Task: estimate the r²SCAN+rVV10 result for In<sub>2</sub>SbAs in I-42d.
Answer: EFG V<sub>zz</sub> (In) -0.91 ×10²¹ V/m², η<sub>Q</sub>(In) 0.47, In quadrupolar coupling constant C<sub>Q</sub> (absolute value) 16.9 MHz, highest In NQR frequency 2.77 MHz, EFG V<sub>zz</sub> (Sb) -1.33 ×10²¹ V/m² and η<sub>Q</sub>(Sb) 0.00

Q: What does r²SCAN+rVV10 give for C<sub>3</sub>H<sub>6</sub>NNaO<sub>4</sub> in P2<sub>1</sub>/c?
A: The stiffness coefficient c<sub>44</sub> is 8.5 GPa, the stiffness coefficient c<sub>55</sub> is 6.7 GPa, the stiffness coefficient c<sub>66</sub> is 18.9 GPa, the stiffness coefficient c<sub>15</sub> is -1.1 GPa, the stiffness coefficient c<sub>25</sub> is 0.0 GPa and the stiffness coefficient c<sub>35</sub> is -0.1 GPa.